{"formula": "tetragonal FeCoIrAl intermetallic", "sg": "P4mm, No. 99", "xc": "DFT (r2SCAN)", "remark": "the magnetic order is undecided", "max. atomic moment [Bohr magnetons]": 3.26, "magnetization [T]": 1.15, "magnitude of the spin polarisation P at the Fermi energy [%]": 7, "E(lowest non-FM order) − E(FM) [meV per magnetic atom]": 3}
{"formula": "monoclinic europium aluminum hydride EuAl2H8", "sg": "C2/m, No. 12", "xc": "DFT (r2SCAN)", "remark": "the magnetic order is undecided", "max. atomic moment [Bohr magnetons]": 6.70, "magnetization [T]": 0.61, "magnitude of the spin polarisation P at the Fermi energy [%]": 100, "E(lowest non-FM order) − E(FM) [meV per magnetic atom]": 2}
{"formula": "MnTcF6", "sg": "P2/c", "xc": "DFT (r2SCAN)", "max. atomic moment [Bohr magnetons]": 4.01, "magnetization [T]": 0.00, "E(lowest non-FM order) − E(FM) [meV per magnetic atom]": -66}
{"formula": "FeThI5Br", "sg": "P1", "xc": "r²SCAN+U+rVV10", "max. atomic moment [Bohr magnetons]": 3.63, "magnetization [T]": 0.00, "E(lowest non-FM order) − E(FM) [meV per magnetic atom]": -1}